Simulation summary

We ran r2SCAN+rVV10//rev-vdW-DF2 on *CH₃C(C)C(CH)CH₂ + *O → *CH₃C(C)C(C)CH₂ + *OH on Ru(101̄5) (remark: not checked against measurements) and found that its surface reaction energy ΔE, each adsorbate in its own cell is -0.43 eV.
When an O atom (bonded to 1 In, 1 Ga and 1 Zn; to 1 In, 1 Ga and 2 Zn without the defect; 2.60 Å from the defect) at an O vacancy holding two H (charge +2; as one H on metal and a hydroxyl; the missing O was bonded to 1 In, 1 Ga and 1 Zn; nearest metals Zn at 1.9 Å, Ga at 2.0 Å, In at 2.5 Å, Ga at 2.7 Å and Ga at 3.1 Å) in amorphous InGaZnO4 is calculated with r2SCAN (remark: such values missed their lab check; a learned potential made the glass), the oxygen-17 quadrupolar coupling C_Q is 5.35 MHz and the EFG tensor asymmetry is 0.29.
When a full inhibitor layer of benzaldehyde (bound by benzaldehyde → C7H5O* + ½ H2) on bare W(110) (1.48 nm² cell, 2.0 molecules per nm²) is calculated with r2SCAN+rVV10, the surface work function is 3.84 eV.
We ran PBE0-D3(BJ) on the gas-phase reaction HCOOH → CO2 + H2 (remark: not checked against measurements) and found that its molar enthalpy of reaction at 298 K is -3.9 kJ/mol and its ΔS at 298 K and 1 bar is 96 J/(mol K).
We ran rev-vdW-DF2 on SiHBr₂(a) → SiBr₂(a) + H(a) on the Si-terminated (101̄2) face of NbSi₂ and found that its transition-state Si–H bond length for the bond being broken is 1.93 Å, its ν_imag of the transition state (magnitude, slab frozen) is 165 cm^-1, its total net Bader charge of the adsorbed species in the TS geometry is -0.76 e and its zero-point energy correction to the forward activation energy is -0.06 eV.
We ran transition-state theory on HSE06-D3(BJ)//r2SCAN+rVV10 on the reaction AlCl3(g) → AlCl2* + Cl* (dissociative adsorption; AlCl2 goes to the Ga atom and Cl to the N atom) at two bonded surface atoms (bare Ga and bare N) on bare GaN(101̄0) (in-plane supercell area 1.32 nm²) (remark: r2SCAN+rVV10 missed its lab check on barriers) and found that its log10 of the rate constant in s⁻¹ from the adsorbed state at 700 °C is -8.8, its log10 of the rate constant in s⁻¹ from the adsorbed state at 900 °C is -5.0 and its log10 of the rate constant in s⁻¹ from the adsorbed state at 1100 °C is -2.3.
We ran r2SCAN+rVV10 on a freestanding (111)-oriented HfO₂ thin film 8 cation layers thick, cut from the ferroelectric orthorhombic Pca2_1 phase (4 adsorbed H₂O per face in a 45 Å² cell, negative face given 1 H⁺ taken from the positive face, polar direction c) (remark: not checked against measurements) and found that its surface stress along the 7.11 Å cell edge (tensile positive) is 0.84 N/m, its surface stress ⊥ 7.11 Å cell edge (+ tensile, − compressive) is 0.81 N/m and its absolute shear surface stress along the 7.11 Å lattice vector is 0.03 N/m.
When silicon [Fd3̄m] (sheared along [112̄] on (111) with all other stress components relaxed to a constant 2 GPa hydrostatic tension, stress and strain in excess of their hydrostatic values) is calculated with HSE06 on r2SCAN geometries (remark: on a coarse k-mesh that may miss the band edges), the band gap at the r2SCAN maximum stress is 0.00 eV.
When a free pair of neutral tin and cesium atoms (lowest-energy state found, with respect to the isolated atoms) is calculated with scalar-relativistic MP2 (remark: not checked against measurements), the interatomic potential energy U(r) at r = 1.6 Å is 34.82 eV, the interatomic potential energy U(r) at r = 1.8 Å is 17.51 eV, the interatomic potential energy U(r) at r = 2 Å is 8.693 eV, the interatomic potential energy U(r) at r = 2.2 Å is 4.189 eV, the interatomic potential energy U(r) at r = 2.4 Å is 1.878 eV and the interatomic potential energy U(r) at r = 2.6 Å is 0.494 eV.
We ran r2SCAN+rVV10 on the reaction Si-CH3 + HF → Si-F + CH4 of one molecule with one Si-CH3 bond in methyl-terminated OSG (SiCOH) with Me/Si ≈ 0.33 (Si₃₀C₁₀O₅₅H₃₀ cell) (one bond chosen as representative, 1.83 Å long, coordination 3 O + 1 C at the attacked Si and 3 H + 1 Si at the leaving C, angles to the bond at that C 110°, 111°, 112°) (remark: barely checked against measurements; the glass is a bond-switching model; probably about 0.2 eV too low, to judge by coupled cluster on molecules) and found that its energy of the transition state with respect to the separated reactants (free molecule and glass) is 1.39 eV and its activation energy Ea from the lowest-energy pre-reaction state at the bond is 1.84 eV.
When an In atom (bonded to 5 O; 3.93 Å from the defect) at interstitial H (charge -1; as a hydroxyl; nearest metals Zn at 2.5 Å, In at 2.6 Å, In at 2.6 Å, In at 3.0 Å and In at 3.3 Å) in amorphous In-Ga-Zn oxide (In:Ga:Zn = 10:1:1) is calculated with HSE06 on r2SCAN geometries (remark: such values missed their lab check, which had only other elements; a learned potential made the glass; it may ionize in a larger cell; metals trap two of the electrons, and in HSE06 such forms are almost never as stable as charge +1), the ¹¹⁵In nuclear quadrupole coupling constant (C_Q) is 152 MHz.
When the reaction Si-Si + NH3 → Si-NH2 + H-Si of one molecule with one Si-Si bond in H₁₂Si₁₀₈ model of a-Si:H with 10% H (at one 2.45 Å bond picked for a low product, with the attacked Si bonded to 1 H and 3 Si, and the leaving Si to 4 Si at angles of 109°, 119° and 122° to the bond) is calculated with rev-vdW-DF2 on r2SCAN+rVV10 geometries (remark: not checked against measurements; a learned potential made the glass; other bonds change too; some cells of the glass have a lower form; the energy may include a settling of the glass), the energy of the unreacted molecule adjacent to the bond vs. the isolated molecule and guest-free glass is -1.57 eV.